Computed values

Within HSEsol, NbMoCr3C2 (Cm) (uniaxially strained by +2% along [001]) is found to have a calculated bandgap of 0.00 eV.
Sn3CGe2 (P-4m2) was studied in r²SCAN-L, where its DOS within ~0.4 eV of EF equals 0.138 states/eV per atom.
TiRuFeAl (F-43m) was studied in DFT (PBEsol), where its second-order elastic constant C12 equals 146.1 GPa, its second-order elastic constant C44 equals 106.4 GPa, its maximum local spin moment equals 0.804 μB, its Poisson's ratio (Hill) equals 0.291, its longitudinal wave velocity of the polycrystalline aggregate equals 6.781 km s⁻¹ and its speed of sound (shear waves, polycrystal) equals 3.679 km s⁻¹.
Within HSE06+D3(BJ), CN2OSe2 (P212121) is found to have a calculated bandgap of 1.91 eV.
Within DFT (PBEsol), Li2Al2SeTe3 (C2) is found to have a formation energy of -0.76 eV per atom.
Within DFT (PBEsol), CsRb2RhO4 (I-4m2) (-2% uniaxial strain along [001]) is found to have a total magnetic moment per atom of 0.25 μB per atom.
Within SevenNet-l3i5 (machine-learned potential), Nb3Co2NiSi3 (P3m1) (uniaxially strained by +2% along [0001]) is found to have an average volume per atom of 15.3 Å³/atom.
Cr2MoCu12 (I4/m) was studied in PET-OMat-S (machine-learned potential), where its softest optical mode frequency at q = 0 (negative if unstable) equals 112.9 cm-1.
Experimentally, HfTiO4 (Pbcn) has a density of 7.21 g/cm³. Within hybrid DFT (HSE06), HfTiO4 (Cmmm) is found to have a mass density of 7.094 g/cm³, an avg. NN distance rNN of 1.979 Å, a lattice parameter along the a axis of 6.602 Å, a b lattice parameter of 6.665 Å, a c-axis lattice parameter of 3.089 Å and an average distance from the Ti site to its 6 nearest neighbors of 1.974 Å.
Cr2FeGaN (P4/mmm) (under biaxial strain of -1.2% in the (001) plane) was studied in DFT (PBEsol), where its DOS within ~0.2 eV of EF equals 0.797 states/eV per atom, its degree of spin polarisation around EF equals -4.64 %, its maximum local spin moment equals 1.213 μB, its E_MAE (easy axis > 0) equals 0.016 meV/atom, its MAE per unit volume (positive for easy-axis anisotropy) equals 0.244 MJ/m³ and its M_orb for the most magnetic atomic species equals 0.062 μB.
RhCo3Ni2Ga6 (I4/mmm) was studied in PBEsol+DMFT, where its largest long-lived d-shell local moment in the paramagnetic state equals 0.375 μB, its largest unscreened (instantaneous) d-shell local moment equals 1.412 μB and its quasiparticle mass enhancement equals 1.511.
Ba7Y3S2 (Cmmm) was studied in HSEsol, where its calculated bandgap equals 0.00 eV.
Within DFT (PBEsol), TaTi6 (I4/mmm) is found to have a softest optical mode frequency at q = 0 (negative if unstable) of 65.57 cm-1.
PtCu6 (Fmmm) was studied in EAM (force field), where its softest optical mode frequency at q = 0 (negative if unstable) equals -77.19 cm-1.
CdAl2Te4 (P-42m) was studied in DFT (r2SCAN), where its average volume per atom equals 32.9 Å³/atom.
Within DFT (r2SCAN), Ni6AlTe2 (I4mm) (uniaxially strained by +1.5% along [001]) is found to have a lattice parameter along the a axis of 3.680 Å, a c-axis lattice parameter of 19.09 Å, a mass density of 8.146 g/cm³, an avg. NN distance rNN of 2.491 Å, a shortest Ni–neighbor distance in the first coordination shell of 2.470 Å and a d_max from Ni to its first coordination shell of 2.735 Å.